Calculated properties

TeBr4 [I4_1/amd] by r²SCAN+D3(BJ) (remark: doubtful) => hole eff. mass (directional harmonic avg.) 2.543 mₑ
SbPbF7 [P-1], at 2 GPa by rVV10 => computed smallest direct gap 3.396 eV